Simulation summary

Q: What does DD-PBE0 on HSE06 geometries give for a Ge-vacancy complex (Ge_C–V_C) in cubic diamond (C) (charge -1, spin 1/2, about C2h symmetry)?
A: The net spin on all the C atoms is 1.00 electrons and the net spin on all the Ge atoms is 0.00 electrons.